Cd4Te3Se (space group P-43m) was studied in BLYP+D3(BJ)+SOC, where its energy of mixing from CdTe and CdSe in the F-43m structure equals 8.281 meV/atom. Cd4TeSe3 (space group P-43m, cubic) was studied in PBEsol0 (remark: doubtful: it includes the strain energy of another functional's geometry), where its energy of mixing from CdTe and CdSe in the F-43m structure equals 12.02 meV/atom.